Task: estimate the harmonic transition-state theory on r2SCAN+rVV10//rev-vdW-DF2 result for the reaction B2* → 2 B* on Si-terminated C54-TiSi2(111) (remark: the same calculation in rev-vdW-DF2 missed its lab check on barriers; the surface itself rearranges; the saddle has no imaginary mode on a rigid slab; the barrier may be too low, as DFT didn't follow the whole path).
Answer: log10 of the reverse rate constant in s⁻¹ at 300 °C, per site at unit coverages 0.5

Task: estimate the harmonic transition-state theory on r2SCAN+rVV10//rev-vdW-DF2 result for cyclo[C(CH2CH3)(O)CHCHCHCH]* + O* → cyclo[C(CH2CH3)(O)CHCCHCH]* + OH* on Rh(211) (remark: the same calculation in rev-vdW-DF2 missed its lab check on barriers; the slab's lower magnetic state isn't used).
Answer: log10 of the reverse rate constant in s⁻¹ at 300 °C, per site at unit coverages 5.2

Q: What does harmonic transition-state theory on optB88-vdW//rev-vdW-DF2 give for cyclo[C(CH3)(SiCl2)CHCHCHCH]* → cyclo[C(CH3)(SiCl)CHCHCHCH]* + Cl* on Si-terminated PtSi(011) (b < a < c) (remark: the same calculation in rev-vdW-DF2 missed its lab check on barriers; the surface itself rearranges)?
A: The log10 of the reverse rate constant in s⁻¹ at 300 °C, per site at unit coverages is 7.8.

Task: estimate the harmonic transition-state theory on optB88-vdW//rev-vdW-DF2 result for CH3CH2OH* + F* -> CH3CH2O* + HF* on Ir (111) (remark: the same calculation in rev-vdW-DF2 missed its lab check on barriers).
Answer: log10 of the reverse rate constant in s⁻¹ at 300 °C, per site at unit coverages 12.9

Q: What does harmonic transition-state theory on RPBE//rev-vdW-DF2 give for the reaction Al(acac)(CH3)2* → Al(acac)(CH3)* + CH3* on Al/Co-terminated CoAl(110) (acac: acetylacetonate) (remark: the program warned about an electronic state)?
A: The log10 of the reverse rate constant in s⁻¹ at 300 °C, per site at unit coverages is 6.4 and the log10 γ at 300 °C, γ = reaction probability per gas-surface collision is -14.2.

Q: What does harmonic transition-state theory on RPBE//rev-vdW-DF2 give for CH3N* → CH3* + N* on Si/Ti-terminated Ti5Si3(0001) (remark: its magnetic state may differ from rev-vdW-DF2's; the program warned about an electronic state)?
A: The log10 of the reverse rate constant in s⁻¹ at 300 °C, per site at unit coverages is -7.9.

Q: What does harmonic transition-state theory on optB88-vdW//rev-vdW-DF2 give for the HCl* + O* -> OH* + Cl* step on the Ru(0001) slab (remark: the same calculation in rev-vdW-DF2 missed its lab check on barriers)?
A: The log10 of the reverse rate constant in s⁻¹ at 300 °C, per site at unit coverages is 3.8.

Q: What does harmonic transition-state theory on r2SCAN+rVV10//rev-vdW-DF2 give for C4* (star) → CCC* + C* on TaSi2(10-12) (Si-terminated) (star-C4: three bare carbon atoms around a fourth) (remark: the same calculation in rev-vdW-DF2 missed its lab check on barriers; the surface itself rearranges; a lower minimum than the products' lies just after the saddle)?
A: The log10 of the reverse rate constant in s⁻¹ at 300 °C, per site at unit coverages is 7.1.

Task: estimate the harmonic transition-state theory on optB88-vdW//rev-vdW-DF2 result for the RuCl4* + H* -> RuCl3* + HCl* step on the Al-terminated RuAl(100) slab (remark: the same calculation in rev-vdW-DF2 missed its lab check on barriers; a bond is so stretched that an adsorbate may be little more than its pieces; only an estimate, as no saddle converged).
Answer: log10 of the reverse rate constant in s⁻¹ at 300 °C, per site at unit coverages 3.4

Task: estimate the harmonic transition-state theory on optB88-vdW//rev-vdW-DF2 result for C2 dissociation (C2* → 2 C*) on the mixed Ni/Si termination of NiSi(111) (remark: the same calculation in rev-vdW-DF2 missed its lab check on barriers; the surface itself rearranges).
Answer: log10 of the reverse rate constant in s⁻¹ at 300 °C, per site at unit coverages -0.3

Task: estimate the harmonic transition-state theory on r2SCAN+rVV10//rev-vdW-DF2 result for the surface reaction C2H4(ads) → CH2CH(ads) + H(ads) on Al/Sc-terminated Al3Sc(111) initially covered with 13.8 N adatoms per nm² (surface cell area 1.16 nm²) (remark: the same calculation in rev-vdW-DF2 missed its lab check on clean surfaces' barriers; the surface itself rearranges; the layer rearranges into a higher form than its reference, and a lower one may exist; the layer rearranges into a lower form than its reference; the layer has a lower arrangement that the search missed; the barrier may be too high, as the path starts above the reactants' lowest state; counts from the reactant's rearranged layer; the top may be too high, as its layer is in a higher form than the reactant's; the layer is metastable).
Answer: log10 of the reverse rate constant in s⁻¹ at 300 °C, per site at unit coverages -4.6

Q: What does harmonic transition-state theory on rev-vdW-DF2 give for the bond scission of adsorbed WI2 that gives WI* and I* on tungsten (110) (remark: this method missed its lab check on barriers; a pose with a barely broken bond is lower; a lower minimum than the products' lies just after the saddle; the path may not begin at the reactant's pose)?
A: The log10 of the reverse rate constant in s⁻¹ at 300 °C, per site at unit coverages is 10.8.

Task: estimate the harmonic transition-state theory on r2SCAN+rVV10//rev-vdW-DF2 result for HfCl2* → HfCl* + Cl* on Hf/N-terminated HfN(100) (remark: the same calculation in rev-vdW-DF2 missed its lab check on barriers; the program warned about an electronic state).
Answer: log10 of the reverse rate constant in s⁻¹ at 300 °C, per site at unit coverages 7.6

Task: estimate the harmonic transition-state theory on rev-vdW-DF2 result for the reaction H2O* + O* → 2 OH* on Mo(110) precovered with 10.7 O per nm² (1.12 nm² cell) (remark: this method missed its lab check on clean surfaces' barriers; the layer has a lower arrangement that the search missed).
Answer: log10 of the reverse rate constant in s⁻¹ at 300 °C, per site at unit coverages 6.0

Task: estimate the harmonic transition-state theory on optB88-vdW//rev-vdW-DF2 result for the reaction MoCl* + H* → Mo* + HCl* on Mo/Si-terminated tetragonal MoSi2(110) (remark: the same calculation in rev-vdW-DF2 missed its lab check on barriers).
Answer: log10 of the reverse rate constant in s⁻¹ at 300 °C, per site at unit coverages 10.8

Task: estimate the harmonic transition-state theory on rev-vdW-DF2 result for the Langmuir–Hinshelwood step H2O* + O* → 2 OH* on the Si termination of CoSi2(111) (remark: this method missed its lab check on barriers; a lower minimum than the products' lies just after the saddle; no saddle, as the path falls straight to the products).
Answer: log10 of the reverse rate constant in s⁻¹ at 300 °C, per site at unit coverages 4.0